DFT (PBEsol) gives YNiO3 (space group R-3c) (on the lattice of LaNiO3) a magnetic moment per atom of 0.12 Bohr magnetons per atom.
DFT (PBEsol) predicts that Ba2GeO4 (space group I4/mmm) has a theoretical Eg (direct) of 2.536 eV.
DFT (PBEsol) gives MnNi6Pt (space group P4/mmm) (uniaxial [110] strain of +1%) a DOS near EF (about ±0.2 eV) of 1.577 states/eV per atom, a DOS spin polarization near EF of -32.20 %, a maximum spin magnetic moment on a single atom of 3.108 μB, an E_strained − E_unstrained of 0.885 meV atom⁻¹ and a uniaxial stress σ (positive in tension) of 2.555 GPa.
DFT (r2SCAN) gives Mo7N8Ru (space group P-3m1) ((0001) in-plane biaxial strain of -1%) a DOS near EF (about ±0.4 eV) of 0.447 states/eV per atom.
DFT (LDA) predicts that SiTeZn3 (space group Pmmm) (remark: doubtful) has a c-axis length of 5.637 Å.
DFT (PBE) predicts that Au4F3N3 (space group C2) has a formation energy of 0.40 eV atom⁻¹.
DFT (PBE) predicts that Mg2N4SiSn (space group C2) ((001) in-plane biaxial strain of +1.2%) has a volume of 12.6 Å3/atom.
PET-OMAD-S (machine-learned potential) predicts that Ag2AlCu2 (space group R3m) ((0001) in-plane biaxial strain of +0.8%) has an E_strained − E_unstrained of 1.137 meV atom⁻¹ and an average in-plane stress (σxx + σyy)/2 (tensile > 0) of 1.581 GPa.
DFT (PBEsol) predicts that HfOS (space group P213) ((001) in-plane biaxial strain of +0.75%) has a density ρ of 8.371 g/cm^3, a mean nearest-neighbor separation of 2.226 Å, a shortest Hf nearest-neighbour distance of 2.059 Å, a largest Hf–ligand distance in the first coordination shell of 2.066 Å and a lattice strain Δd/d0 of the (001) planes of -0.734 %.
TPSS predicts that CrTiNbN3 (space group P-3m1) (P-3m1 order with 33% unlike pairs) (remark: doubtful: it includes the strain energy of another functional's geometry) has a formation energy of -1.05 eV atom⁻¹.
DFT (r2SCAN) gives Al2InMg2O8Sc (space group Pm) (3 GPa) an effective mass of electrons of 0.38 m₀.
DFT (PBEsol) gives defect chalcopyrite CdAl2Se4 (space group I-4) (+2.4% biaxial strain in the (001) plane, other dimensions held) a mean nearest-neighbor separation of 2.454 Å, a shortest Se nearest-neighbour distance of 2.417 Å and a largest Se–ligand distance in the first coordination shell of 2.671 Å.